crystal & symmetry & system & theory & result \\
\hline
Pt7Ge & Fm-3m & neutral Ge vacancy, 32-atom cell & DFT (r2SCAN) & density of states within about 0.4 eV of the Fermi level 0.985 states/eV per atom \\
BaZnGa & P63/mmc & neutral zinc-on-gallium antisite defect, 24-atom simulation cell & HSE12s & density of states within about 0.4 eV of the Fermi level 0.713 states/eV per atom \\
Mo4Co3 & Cmmm & neutral molybdenum-on-cobalt antisite defect, 28-atom simulation cell & HSE12s & density of states within about 0.4 eV of the Fermi level 0.614 states/eV per atom \\
Y3Ag3Ga8 & C2/m & lutetium on the yttrium site (17-fold site), on 1 of 6 sublattice sites & hybrid DFT (HSE06) & density of states within about 0.4 eV of the Fermi level 0.229 states/eV per atom \\
SrMg2In9 & P4/mmm & neutral carbon in an interstitial position, 24-atom simulation cell & optB88-vdW & density of states within about 0.4 eV of the Fermi level 0.434 states/eV per atom \\
TiMnGa4 & P4/mmm & niobium on the titanium site, on 1 of 4 sublattice sites & DFT-PBEsol & density of states within about 0.4 eV of the Fermi level 0.310 states/eV per atom \\
1T-TaS2 & P-3m1 & Zr substituting for Ta, 11.1% Zr & rVV10 & density of states within about 0.4 eV of the Fermi level 0.472 states/eV per atom \\
Sr2Rh4ZnSn3 & C222 & aluminum on the tin site (5-fold site), on 1 of 9 sublattice sites & DFT-PBEsol & density of states within about 0.4 eV of the Fermi level 0.447 states/eV per atom \\
HfV3O8 & Cm & - & DFT (r2SCAN) & density of states within about 0.4 eV of the Fermi level 0.234 states/eV per atom; spin polarisation near the Fermi level 99.88 %; largest spin moment on one atom 1.104 μB \\
NbVMo8Si6 & C2 & neutral Si vacancy (next to 8 Mo, 1 Nb and 1 V), 32-atom cell & DFT (r2SCAN) & density of states within about 0.4 eV of the Fermi level 0.623 states/eV per atom \\
Sr2IrAuIn4 & Amm2 & neutral gold vacancy defect, 32-atom simulation cell & AM05 & density of states within about 0.4 eV of the Fermi level 0.506 states/eV per atom \\
D022 NbPd3 & I4/mmm & In substituting for Nb, 1 in 9 & r²SCAN-L & density of states within about 0.4 eV of the Fermi level 0.506 states/eV per atom \\